Crystal & Symmetry & Theory & V/N [Å³/atom] \\
\hline
tetragonal ordered Sr0.5Ba0.5HfO3 & P4/mmm, tetragonal & SevenNet-0+D3(BJ) (machine-learned potential) & 14 \\